Computed values

According to r²SCAN, Mn4GeSe2 (I4/mmm, No. 139) has a net magnetic moment μ of 0.0 μ_B/atom.